Simulation summary

Formula & Space group & Method & Remark & Excess enthalpy over a mechanical mixture of Cmmm TiSi and Cmmm TaSi [meV/atom] \\
\hline
orthorhombic TiTa$_{3}$Si$_{4}$ & No. 69 & PW91 & doubtful: the cell and its end members may not have kept one structure & -7.116 \\